Computed values

harmonic transition-state theory on RPBE//rev-vdW-DF2 gives CHC(CH)O* + O* → CHC(C)O* + OH* on Ru(10-15) a log10 of the forward rate coefficient in s⁻¹ per surface site at 200 °C, for unit coverages of the reactants of -4.3, a log10 of the forward rate coefficient in s⁻¹ per surface site at 300 °C, for unit coverages of the reactants of -1.2, a log10 of the forward rate coefficient in s⁻¹ per surface site at 400 °C, for unit coverages of the reactants of 0.9 and a log10 of the reverse rate coefficient in s⁻¹ per surface site at 300 °C, for unit coverages of the reacting species of -0.7.